Calculations on the (101) surface of PdNi<sub>2</sub>Al<sub>3</sub> intermetallic [P4/mmm, #123] (5.5 Å film) with HSE06 yield a work function of 4.4 eV. With r2SCAN, we obtain for Pd4Au3Sn [I4/mmm] a formation energy of -0.3 eV per atom.